Within SevenNet-0 (machine-learned potential), lanthanum scandate (LaScO$_3$) [P3m1] is found to have an elastic modulus C$_{11}$ of 148.0 GPa, an elastic modulus C$_{12}$ of 146.7 GPa, an elastic modulus C$_{13}$ of 52.11 GPa, an elastic modulus C$_{33}$ of 96.03 GPa and an elastic modulus C$_{44}$ of 41.98 GPa.
NbMg [Pm-3m] was studied in MACE-MPA-0 (machine-learned potential) (remark: doubtful: the cell is unstable against strain in DFT), where its elastic modulus C$_{11}$ equals 64.08 GPa, its elastic modulus C$_{12}$ equals 129.3 GPa and its elastic modulus C$_{44}$ equals 105.9 GPa.
Mn$_2$CoNi [P4/mmm] was studied in MEAM (force field) (remark: doubtful: it relaxed to a cell whose proportions differ from the given one's by over 8%), where its elastic modulus C$_{11}$ equals 110.0 GPa, its elastic modulus C$_{12}$ equals 225.7 GPa, its elastic modulus C$_{13}$ equals 156.1 GPa, its elastic modulus C$_{33}$ equals 216.3 GPa and its elastic modulus C$_{44}$ equals 88.78 GPa.
Within GFN1-xTB (tight binding), W7Ta [P-4m2] is found to have an elastic modulus C$_{11}$ of 698.0 GPa, an elastic modulus C$_{12}$ of 103.9 GPa, an elastic modulus C$_{13}$ of 102.0 GPa, an elastic modulus C$_{33}$ of 724.8 GPa and an elastic modulus C$_{44}$ of 0.12 GPa.